Calculated properties

CdZn2S2Se (P3m1), (11-20) surface, 3.9 Å film; PET-OMat-S+D3(BJ) (machine-learned potential); surface formation energy 0.4 J m-2